bare Ta(110), C atom (in CH3O; bonded to 3 H and O) of reacted MeOH (split into CH3O (on Ta) and H (on Ta)), coverage 0.81 per nm² | PBEsol ΔSCF on r²SCAN+rVV10 geometries (remark: not checked against measurements; other products may be lower) | core-level C 1s binding-energy shift (relative to C bonded to 3 H and O in gaseous MeOH, after adding the adsorbate-free surface's work function) -1.38 eV
oxygen interstitial defect in a-Ga-Zn-O, Ga/Zn = 2/1, peroxide configuration when the defect charge is 0, one O coordinated to Ga at 2.06 and 2.22 Å, the other to Ga at 1.95 and 2.08 Å, Fermi energy at the conduction band edge, relative to ½O2 | hybrid DFT (HSE06) (remark: a learned potential made the glass; not checked against measurements, and a related check on crystals missed; a single hole may be bound too weakly; one site in one model) | formation energy in charge state -1 0.03 eV